Calculated properties

Task: estimate the PBEsol+D3(BJ) result for Bi4Ca8SO (Cmmm).
Answer: polycrystalline longitudinal sound velocity 4.209 km/s, transverse sound velocity v_t of the polycrystalline aggregate 2.466 km/s and Θ_D (elastic) 271.5 K

Task: estimate the PW91 result for the (001) surface of stishovite (SiO2) (P42/mnm) (4.0 Å film).
Answer: EA 5.04 eV
Measurements on SiO2 (amorphous) find an electron affinity of 0.9 eV (298 K).

Q: What does TPSS give for a two-dimensional crystal of Sn3GeO4 (I4mm) (1-layer slab) (remark: doubtful)?
A: The orientationally averaged effective hole mass (harmonic average) is 6.071 mₑ.

Task: estimate the PBEsol result for a Ni9Fe2Mn(0001) slab (P-3m1) (film 18.2 angstroms in thickness).
Answer: nearest-neighbor distance averaged over all atoms 2.449 angstrom, slab thickness between the outermost nuclei 16.09 angstrom and shortest interatomic distance 2.424 angstrom

Task: estimate the PBEsol result for a ZnSiN2(11-20) slab (P3m1) (film 4.6 angstroms in thickness).
Answer: EA 4.45 eV

Task: estimate the SevenNet-l3i5 (machine-learned potential) result for a Cu2Co3(001) slab (Immm) (film 18.2 angstroms in thickness).
Answer: surface energy σ 2.95 J/m²

Q: What does SevenNet-l3i5 (machine-learned potential) give for GaIn2YN4 (Cm)?
A: The average volume per atom is 15.5 A^3/atom.

Task: estimate the PBEsol result for Se substituting for Te in Mg3Ag2Te4 (P-43m) (1 in 16).
Answer: substitution energy -0.53 eV

Q: What does r2SCAN give for Ge at the B position (Ge_B) in MgNaBO3 (C2/c) (dopant: Ge, 25%)?
A: The net spin magnetization integrated over the cell is 1.003 Bohr magnetons and the highest spin magnetic moment among all atomic sites is 0.261 Bohr magnetons.

Task: estimate the HSE06@PBE result for a (10-10) film of GaN (about 14 Å thick, with B for the outermost Ga).
Answer: theoretical smallest direct gap 3.195 eV

Q: What does PET-OMat-S (machine-learned potential) give for C substituting for B in Sc3BIn (R-3m) (1 in 7)?
A: The substitution energy is -1.53 eV.

Task: estimate the r2SCAN result for a rhombohedral Bi(11-20) slab (R-3m) (film 9.2 angstroms in thickness).
Answer: work function φ 4.14 eV
In the lab, Bi (A7, R-3m) shows a work function of 4.36 eV (photoelectric).

Q: What does PBEsol give for γ-P3N5?
A: The CBM effective mass is 0.82 mₑ.

Task: estimate the PBE result for ZrHf2La4O12 (R-3).
Answer: CBM effective mass 1.49 mₑ

Task: estimate the LDA result for a Ge2Sb2Te5(010) slab (Cm) (film 6.0 angstroms in thickness).
Answer: ionization potential (IP) 4.75 eV

Task: estimate the PBE result for a rock-salt CaSe(110) slab (Fm-3m) (film 10.5 angstroms in thickness).
Answer: surface energy σ 0.79 J/m²

Q: What does PBE give for an AlGaSb2(010) slab (Pmc2_1) (film 7.6 angstroms in thickness)?
A: The theoretical energy gap is 0.72 eV.

Q: What does LDA give for the (110) surface of Li2ZnGe (F-43m) (6.5 Å film) (remark: doubtful: it includes the strain energy of another functional's geometry)?
A: The surface energy σ is 1.04 J/m².

Task: estimate the r2SCAN result for Pd3TaTi2SiGe2 (Pm).
Answer: near-Fermi-level density of states (DOS, window half-width ≈ 0.4 eV) 0.524 states/eV per atom and energy relative to the composition-weighted average of Ti2TaPd3Ge3 and Ti2TaPd3Si3 in their Amm2 forms -0.944 meV per atom

Q: What does r2SCAN give for the (11-20) surface of CsCrS2 (R-3m) (7.3 Å film)?
A: The EA is 2.49 eV.

Q: What does revPBE give for Sn2Hf2S3Te4Se (Pm)?
A: The near-Fermi-level density of states (DOS, window half-width ≈ 0.4 eV) is 0.276 states/eV per atom.

Q: What does PBE give for a Sn3CuAu2(10-10) slab (P-3m1) (film 3.7 angstroms in thickness) (remark: doubtful)?
A: The near-Fermi-level density of states (DOS, window half-width ≈ 0.2 eV) is 0.587 states/eV per atom.

Q: What does r2SCAN give for a neutral Si monovacancy (V_Si) (next to 3 Mo, 5 Si and 2 W) in MoW2Si6 (C222) (vs. pure elements, 36 atoms/cell)?
A: The formation energy is 1.04 eV.

Task: estimate the r2SCAN result for a two-dimensional crystal of W2Se3S (Cm) (layer count 2).
Answer: theoretical smallest direct gap 1.445 eV

Q: What does PBE give for a WN(10-10) slab (P6_3mc) (film 5.1 angstroms in thickness)?
A: The nearest-neighbor distance averaged over all atoms is 1.917 angstrom, the slab thickness between the outermost nuclei is 3.492 angstrom and the shortest interatomic distance is 1.917 angstrom.

Q: What does r2SCAN give for HfZr2N3 (P-3m1)?
A: The near-Fermi-level density of states (DOS, window half-width ≈ 0.2 eV) is 0.303 states/eV per atom.

Q: What does PBE0@PBE give for a PtCs2C2(11-20) slab (P-3m1) (film 5.8 angstroms in thickness)?
A: The EA is 0.39 eV.

Q: What does PBE give for NiPtSi2 (Pmn2_1)?
A: The enthalpy of formation is -0.58 eV/atom.

Task: estimate the PBE result for a two-dimensional crystal of WSe2.
Answer: ionization potential (IP) 5.07 eV

Q: What does SevenNet-l3i5 (machine-learned potential) give for a neutral O monovacancy (V_O) (next to 1 Pb and 2 Ti) in Ti3PbO8 (Cmmm) (vs. pure elements, 24 atoms/cell)?
A: The formation energy is 1.37 eV.

Task: estimate the GFN1-xTB (tight binding) result for GaAlAs2 (Cm).
Answer: average volume per atom 22.8 A^3/atom

Task: estimate the RPBE result for a wurtzite BN(10-10) slab (film 13.2 angstroms in thickness).
Answer: EA 2.47 eV
Experimentally, BN (cubic, F-43m) has an electron affinity of -0.3 eV.